{"compound": "Ba4AsBr5", "space_group": "Immm", "method": "optB86b-vdW", "directionally averaged hole effective mass (harmonic mean) [mₑ]": 2.606}